Compound & Symmetry & Theory & Density [g cm⁻³] & Average distance from each atom to its closest neighbor [Å] & Unit cell dimension a [Å] & Length of lattice vector b [Å] & Lattice parameter c [Å] & Average nearest-neighbor distance at the 6-coordinate Mn site [Å] \\
\hline
MnFeB2 & Imm2 & PBEsol & 6.662 & 1.860 & 2.630 & 4.604 & 5.451 & 2.047 \\